Formula, Space group, System, Theory, CBM depth below vacuum [eV]
ordered CdSe₀.₅S₀.₅ (102) surface, "I-42d, #122", "Cd₂SeS-terminated, with Cd₂SeS beneath, from the bulk band edges", r2SCAN+rVV10, 4.90
Ba₃NbP₃O (001) surface, "Pnma, #62", "Ba₃P-terminated, with 2 P beneath, from the bulk band edges", r2SCAN+rVV10, 1.98